## AgHg2AlS4 in I-42m, (100) surface, 8.6 Å film
LDA results
ionization energy: 6.2 eV

## Mo1 S10 Sn4 in C2/m, two-dimensional crystal, 2 monolayers
HSE06 results
ionization energy: 6.6 eV

## I1 O1 Sc1, bromine-for-iodine substitution (BrI) (2-fold site) in a sheet, doped with 12.5% bromine
GGA-PBEsol results
remark: doubtful
ionization energy: 5.7 eV

## KHfO3 in C2/c, (001) surface, 8.3 Å film
rMS-RPBEl results
ionization energy: 5.1 eV

## CsAgCl2 in Cmcm, (001) surface, 8.3 Å film
LDA results
ionization energy: 5.7 eV

## MgHgS2 in Pna21, (100) surface, 3.5 Å film
TASK results
ionization energy: 6.0 eV

## Cd1 F6 Hf1, (001)-oriented film, ~8 Å thick, outermost F replaced by Cl
optPBE-vdW results
ionization energy: 8.5 eV

## I3 In1 Sn1 in R3̄, (112̄0) surface, 8.0 Å thick layer
EV93 results
ionization energy: 5.0 eV

## Ca1 O3, (010)-oriented film, ~9 Å thick, outermost O replaced by S
GGA-PBEsol results
ionization energy: 6.0 eV

## Mn1 Pt2 Se6, neutral vacant platinum site (VPt) in a sheet, calculated in a cell of 27 atoms
r²SCAN+rVV10 results
remark: doubtful
ionization energy: 5.4 eV

## Be1 Cd1 S1 Se1 in P3m1, (112̄0) surface, 9.5 Å thick layer
r²SCAN results
ionization energy: 5.7 eV

## Be1 Te3 Zn2, (100)-oriented film, roughly 8 Å in thickness, a {110} face of the cubic parent, outermost tellurium substituted with selenium
HSE06 results
ionization energy: 5.9 eV